{"compound": "ordered GeS₀.₅Se₀.₂₅Te₀.₂₅", "space_group": "P2₁/m, #11", "system": "(010) surface plane, 9.8-Å-thick slab", "method": "r²SCAN", "remark": "doubtful: it includes the strain energy of another functional's geometry", "γ_surf [J/m^2]": 0.16}
{"compound": "AuPt₃", "space_group": "Pmmm, #47", "system": "(110) surface plane, 9.1-Å-thick slab", "method": "TASK", "computed bandgap energy [eV]": 0.00}
{"compound": "La3Y3PSb5", "space_group": "P1", "method": "PBEsol", "average DOS within approximately ±0.4 eV of the Fermi level [states/eV per atom]": 0.211, "mixing enthalpy with respect to C2/m La₆PSb₅ and C2/m Y₆PSb₅ [meV/atom]": 11.20}
{"compound": "InHf₃N₂", "space_group": "P6₃/mmc, #194", "system": "Si substitutional on In (SiIn), site fraction 1/6", "method": "PET-MAD-S 1.6 (machine-learned potential)", "substitution energy [eV]": 0.24}
{"compound": "LaAt3", "space_group": "Cmcm", "method": "GAM", "m_h* (harmonic average over directions) [mₑ]": 0.404}
{"compound": "ordered Cd₀.₂Hg₀.₈Se₀.₁S₀.₃Te₀.₆", "space_group": "Pm, #6", "method": "Stillinger-Weber (force field)", "K_0 [GPa]": 49}
{"compound": "AlTaTiN", "space_group": "P6̄m2, #187", "system": "neutral antisite Ti on the Ta sublattice (TiTa), 32-site supercell", "method": "PBEsol", "average DOS within approximately ±0.4 eV of the Fermi level [states/eV per atom]": 0.422}
{"compound": "LuOH", "space_group": "R3̄m, #166", "method": "r²SCAN", "computed bandgap energy [eV]": 3.17}
{"compound": "AlZnBa₄", "space_group": "P4/mmm, #123", "method": "r2SCAN+SOC", "average DOS within approximately ±0.4 eV of the Fermi level [states/eV per atom]": 0.886}
{"compound": "GaFe₆Mn", "space_group": "P6̄m2, #187", "system": "neutral Fe monovacancy (VFe) (site 2 of 2), 24-site supercell, all Δμ = 0 relative to the elemental phases", "method": "HSE06", "remark": "doubtful: it includes the strain energy of another functional's geometry", "formation energy [eV]": 0.92}
{"compound": "SnRu₅Hf₄", "space_group": "P4/mmm, #123", "method": "MACE-MPA-0 (machine-learned potential)", "lowest q = 0 optical phonon frequency ν_opt (minus sign if imaginary) [1/cm]": 49.08}
{"compound": "WMo3Se3Te5", "space_group": "P1", "system": "neutral Te vacancy (site 5 of 5), 24-atom cell, from the pure elements", "method": "MS1", "remark": "doubtful: it includes the strain energy of another functional's geometry", "formation energy [eV]": 2.67}
{"compound": "RbNaHg2Br6", "space_group": "R-3", "system": "(11-20) surface, 7.1 Å film", "method": "vdW-DF2", "remark": "doubtful: the cells may differ in a second way, such as a distortion that only some of them made, so their differences needn't come from the stated change", "VBM depth below vacuum [eV]": 6.92}
{"compound": "Rb2LiRhH6", "space_group": "P-3m1", "system": "(11-20) surface, 11.8 Å film", "method": "TM", "remark": "doubtful: it includes the strain energy of another functional's geometry", "γ_surf [J/m^2]": 0.37}
{"compound": "Ni₃PdPt₂Fe₂", "space_group": "P4mm, #99", "system": "neutral Fe monovacancy (VFe) (next to 4 Ni, 4 Pd and 4 Pt), 32-site supercell, all Δμ = 0 relative to the elemental phases", "method": "SOGGA", "remark": "doubtful: it includes the strain energy of another functional's geometry", "formation energy [eV]": 1.58}
{"compound": "Zn₂Ni₃Co₅Ti₆", "space_group": "Pm, #6", "method": "MACE-MPA-0 (machine-learned potential)", "polycrystalline transverse sound velocity [km/s]": 2.589, "Debye temperature from elastic wave velocities [K]": 369.7}